Calculated properties

We ran r²SCAN on orthorhombic Cl$_{6}$K$_{7}$Ni$_{4}$S$_{2}$ (space group Cmmm) and found that its formation energy is -1.57 eV per atom.
When orthorhombic potassium manganese chloride (KMnCl$_{3}$) (space group Imma) is calculated with r2SCAN+rVV10, the formation energy is -1.95 eV per atom. In experiments on KMnCl3 (phase not stated), the formation enthalpy is -223.4 kcal/mol (298 K, solution calorimetry).
We ran r2SCAN+rVV10 on rhombohedral BiCs$_{3}$Sn$_{3}$ (space group R3c) and found that its formation energy is -0.40 eV per atom.
We ran r2SCAN+U on tetragonal sodium manganese dioxide (NaMnO$_{2}$) (space group I4$_{1}$/amd) and found that its formation energy is -1.93 eV per atom.
When CsMgPO4 (space group Pnma) is calculated with r²SCAN, the formation energy is -2.73 eV per atom.
When tetragonal AgCl$_{4}$CuHg (space group I$\bar{4}$) is calculated with HSE, the formation energy is -0.66 eV per atom.
When tetragonal AlAs$_{2}$B (space group I$\bar{4}$2d) is calculated with r²SCAN, the formation energy is -0.22 eV per atom.
When KTcCuH9 (space group Amm2) is calculated with GGA-PBE, the formation energy is -0.09 eV per atom.
We ran r²SCAN on monoclinic CuH$_{2}$Rb (space group C2/c) and found that its formation energy is -0.20 eV per atom.
When ZrTiN2I2 (space group Pmmn) (no spin) is calculated with r2SCAN+rVV10, the formation energy is -1.51 eV per atom.
We ran r2SCAN+U on orthorhombic lithium cobalt vanadate (LiCoVO$_{4}$) (space group Imma) and found that its formation energy is -2.14 eV per atom.
When monoclinic C$_{5}$Sc$_{2}$Ti$_{3}$ (space group C2/m) is calculated with GGA-PBE, the formation energy is -0.55 eV per atom.